Simulation summary

| Crystal | Symmetry | System | Functional | Result |
|---|---|---|---|---|
| rhombohedral Sn2CaSrO6 | No. 148 | carriers: electrons, per-atom: 0.05 | r²SCAN | r2SCAN superconducting transition temperature at a doping of 0.05 electrons per atom 8.4 K; r2SCAN superconducting transition temperature from anisotropic theory with 0.05 added electrons per atom 9.9 K; ω_log (r2SCAN, electron doping of 0.05 e/atom) 19.8 meV |
| Ca2MgAs2 | Cmc21 | carriers: electrons, per-atom: 0.05 | r²SCAN | r2SCAN superconducting transition temperature at a doping of 0.05 electrons per atom 0.0 K; r2SCAN superconducting transition temperature from anisotropic theory with 0.05 added electrons per atom 0.0 K; λ (r2SCAN, electron doping of 0.05 e/atom) 0.24; ω_log (r2SCAN, electron doping of 0.05 e/atom) 15.9 meV |
| tetragonal Al2GaOs | No. 136 | carriers: electrons, per-atom: 0.05 | r²SCAN | r2SCAN superconducting transition temperature at a doping of 0.05 electrons per atom 14.4 K; r2SCAN superconducting transition temperature from anisotropic theory with 0.05 added electrons per atom 14.8 K; λ (r2SCAN, electron doping of 0.05 e/atom) 1.19; ω_log (r2SCAN, electron doping of 0.05 e/atom) 13.5 meV |
| Ga2SeS | P63mc | carriers: electrons, per-atom: 0.05 | r²SCAN | r2SCAN superconducting transition temperature at a doping of 0.05 electrons per atom 4.7 K; r2SCAN superconducting transition temperature from anisotropic theory with 0.05 added electrons per atom 4.7 K; λ (r2SCAN, electron doping of 0.05 e/atom) 0.69; ω_log (r2SCAN, electron doping of 0.05 e/atom) 13.2 meV |
| HgGa2S2 | P-6m2 | carriers: electrons, per-atom: 0.05 | r²SCAN | r2SCAN superconducting transition temperature at a doping of 0.05 electrons per atom 8.2 K; r2SCAN superconducting transition temperature from anisotropic theory with 0.05 added electrons per atom 8.5 K; λ (r2SCAN, electron doping of 0.05 e/atom) 0.93; ω_log (r2SCAN, electron doping of 0.05 e/atom) 11.7 meV |
| r-boron monosulfide | No. 166 | carriers: electrons, per-atom: 0.05 | r²SCAN | r2SCAN superconducting transition temperature at a doping of 0.05 electrons per atom 8.7 K; r2SCAN superconducting transition temperature from anisotropic theory with 0.05 added electrons per atom 7.9 K; λ (r2SCAN, electron doping of 0.05 e/atom) 0.73; ω_log (r2SCAN, electron doping of 0.05 e/atom) 22.5 meV |
| rhombohedral SbSiTe3 | No. 148 | carriers: electrons, per-atom: 0.05 | r²SCAN | r2SCAN superconducting transition temperature at a doping of 0.05 electrons per atom 9.8 K; r2SCAN superconducting transition temperature from anisotropic theory with 0.05 added electrons per atom 10.1 K; λ (r2SCAN, electron doping of 0.05 e/atom) 1.59; ω_log (r2SCAN, electron doping of 0.05 e/atom) 6.1 meV |
| rhombohedral Mo8BS16Cl3 | No. 155 | carriers: electrons, per-atom: 0.05 | r²SCAN | r2SCAN superconducting transition temperature at a doping of 0.05 electrons per atom 20.4 K; r2SCAN superconducting transition temperature from anisotropic theory with 0.05 added electrons per atom 20.2 K; λ (r2SCAN, electron doping of 0.05 e/atom) 1.74; ω_log (r2SCAN, electron doping of 0.05 e/atom) 12.2 meV |
| Na2CaTa2Nb2O8 | Amm2 | carriers: electrons, per-atom: 0.05 | r²SCAN | r2SCAN superconducting transition temperature at a doping of 0.05 electrons per atom 10.9 K; r2SCAN superconducting transition temperature from anisotropic theory with 0.05 added electrons per atom 11.5 K; λ (r2SCAN, electron doping of 0.05 e/atom) 0.92; ω_log (r2SCAN, electron doping of 0.05 e/atom) 15.9 meV |
| NaMg5CdInO8 | Immm | carriers: electrons, per-atom: 0.05 | r²SCAN | r2SCAN superconducting transition temperature at a doping of 0.05 electrons per atom 15.4 K; r2SCAN superconducting transition temperature from anisotropic theory with 0.05 added electrons per atom 15.8 K; λ (r2SCAN, electron doping of 0.05 e/atom) 0.98; ω_log (r2SCAN, electron doping of 0.05 e/atom) 19.9 meV |
| orthorhombic GaTeI | No. 31 | carriers: electrons, per-atom: 0.05 | r²SCAN | r2SCAN superconducting transition temperature at a doping of 0.05 electrons per atom 13.7 K; r2SCAN superconducting transition temperature from anisotropic theory with 0.05 added electrons per atom 13.5 K; λ (r2SCAN, electron doping of 0.05 e/atom) 3.06; ω_log (r2SCAN, electron doping of 0.05 e/atom) 4.6 meV |
| W2MoSe4S2 | R3m | carriers: electrons, per-atom: 0.05 | r²SCAN | r2SCAN superconducting transition temperature at a doping of 0.05 electrons per atom 9.7 K; r2SCAN superconducting transition temperature from anisotropic theory with 0.05 added electrons per atom 9.8 K; λ (r2SCAN, electron doping of 0.05 e/atom) 1.01; ω_log (r2SCAN, electron doping of 0.05 e/atom) 11.9 meV |
| HgZrHSCl | P3m1 | carriers: electrons, per-atom: 0.05 | r²SCAN | r2SCAN superconducting transition temperature at a doping of 0.05 electrons per atom 8.8 K; r2SCAN superconducting transition temperature from anisotropic theory with 0.05 added electrons per atom 8.7 K; λ (r2SCAN, electron doping of 0.05 e/atom) 0.94; ω_log (r2SCAN, electron doping of 0.05 e/atom) 12.1 meV |
| hexagonal NbTaK2O4 | No. 187 | carriers: electrons, per-atom: 0.05 | r²SCAN | r2SCAN superconducting transition temperature at a doping of 0.05 electrons per atom 25.9 K; r2SCAN superconducting transition temperature from anisotropic theory with 0.05 added electrons per atom 27.8 K; λ (r2SCAN, electron doping of 0.05 e/atom) 1.79; ω_log (r2SCAN, electron doping of 0.05 e/atom) 14.3 meV |